Calculated properties

Compound; Symmetry; Method; Formation energy from the elements [eV/atom]
AtNTh; P4/nmm, no. 129; r²SCAN+D4; -1.9
ScZrPt; Fmmm; r2SCAN; -0.9
BrCl₃Pb; I4mm, no. 107; rev-vdW-DF2; -0.6
Ba₂CaH₇Li; P1, no. 1; r2SCAN; -0.5
SeSiZr; P4/nmm, no. 129; LDA; -1.2
AcAlPd₂; R-3m, no. 166; r2SCAN; -0.9
B₂Co₂Y; I4/mmm, no. 139; PBE; -0.6
Y2PCl2; R-3m; rev-vdW-DF2; -2.1